sodium bismuth indium selenide (Na2BiInSe4) in P2/m was studied in vdW-DF-cx (remark: doubtful: it includes the strain energy of another functional's geometry), where its ΔEf equals -0.85 eV/atom.
A neutral tellurium vacancy defect (VTe) (site 7 of 7) in lead cadmium tin telluride (Pb4Cd2SnTe7) in Cm (42-atom cell, from the pure elements) was studied in LDA (remark: doubtful: it includes the strain energy of another functional's geometry), where its defect formation energy equals 2.32 eV.
Within r2SCAN, platinum at the nickel position (PtNi) in Ti-Co-Ni-Cu compound TiCoNiCu in Pmmm (1 in 8) is found to have a density of states within about 0.4 eV of the Fermi energy of 0.385 states/eV per atom.
Within N12, oxygen at the nitrogen position (ON) (site 1 of 6) in yttrium scandium indium nitride (YSc3In2N6) in P3m1 (1 in 24) is found to have a computed largest eigenvalue gap in the neighborhood of the Fermi level of 0.482 eV and a computed energy separation between the highest filled and lowest empty states of 0.000 eV.
Within PET-OMat-S (machine-learned potential), the Au-Cu compound Au2Cu3 in I4/mmm is found to have a ΔEf of -0.05 eV/atom.
Neutral oxygen at an interstitial site (O_i) in Rh-Pt compound Rh3Pt in I4/mmm (32-atom cell, Pt-rich) was studied in MACE-MPA-0 (machine-learned potential), where its defect formation energy equals 1.74 eV.
Within r2SCAN, molybdenum phosphide (Mo8P5) in Pm is found to have a unit-cell parameter a of 6.537 angstrom, a b of 3.202 angstrom and a cell length c of 9.415 angstrom.
Within r2SCAN, indium at the manganese position (InMn) in manganese chromium tin oxide (MnCr2SnO6) in R3 (1 in 4) is found to have a unit-cell parameter a of 5.198 angstrom, a cell length c of 13.90 angstrom, a mean distance between the dopant and its 6 nearest neighbours of 2.186 angstrom and a volume change per atom of 1.691 %.
Within r2SCAN+rVV10, zirconium titanium nitride (Zr2TiN2) in C2/m (remark: doubtful: it includes the strain energy of another functional's geometry) is found to have a ΔEf of -1.74 eV/atom.
Ba3Ag2Au2In2 in Cm was studied in PET-MAD-S 1.6 (machine-learned potential), where its bulk elastic modulus equals 39 GPa.
calcium copper silicide (Ca2Cu2Si) in C2/c was studied in r2SCAN+D3(BJ), where its ΔEf equals -0.33 eV/atom.
Within PBEsol, calcium at the mercury position (CaHg) in cinnabar-type HgTe (1 in 12) is found to have a ΔE_sub of -2.38 eV.
the Mg-Rh-In compound Mg2Rh3In in Cmmm was studied in BEEF-vdW (remark: doubtful: it includes the strain energy of another functional's geometry), where its ΔEf equals -0.50 eV/atom.
Within PBEsol, a neutral Au vacancy (next to 9 Au, 1 La and 4 Zn) in LaAu7Zn5 in C2 (26-atom cell, from the pure elements) is found to have a defect formation energy of 0.87 eV.
Within BEEF-vdW, the (100) surface of YPdBC in P4/nmm (9.3 Å film) (remark: doubtful: it includes the strain energy of another functional's geometry) is found to have a surface energy γ of 1.74 J/m^2.
Within HSE06, a neutral aluminum vacancy defect (VAl) in Y-Sc-Pt-Al compound YScPt4Al2 in P-6m2 (32-atom cell) is found to have a density of states within about 0.4 eV of the Fermi energy of 0.414 states/eV per atom.